PBEsol+D3(BJ) gives GaAl5N6 [P3m1] a volume of 10.5 Å³/atom.